DFT results

| crystal | symmetry | case | theory | remark | result |
|---|---|---|---|---|---|
| TiSi2 | Fddd | randomly placed Ga atoms on Si sites, 2.9 per 100 lattice sites, or 4% of the Si sites | PBEsol | - | minimum interatomic distance r_min for Ga-Ga pairs 2.58 Å; minimum Ga–Ti nearest-neighbor distance 2.57 Å; minimum Ga–Si nearest-neighbor distance 2.53 Å; minimum interatomic distance r_min for Ti-Ti pairs 3.10 Å; minimum Ti–Si nearest-neighbor distance 2.50 Å; minimum interatomic distance r_min for Si-Si pairs 2.49 Å |
| A-type La2O3 | - | Sb atom occupying a La lattice site (SbLa), charge -1, spin 1/2, about Cs symmetry, nucleus: O with 1 Sb at 2.04 Å and 3 La at 2.44 to 2.46 Å, 2.04 Å from the atom with the most spin | r²SCAN on HSE06 geometries | this charge is never the stable one; in a test radical the isotropic part was over 25% off the all-electron value | ¹⁷O isotropic hyperfine coupling constant -12.0 MHz; ¹⁷O dipolar hyperfine coupling T (A∥ = a_iso + 2T) -7.25 MHz |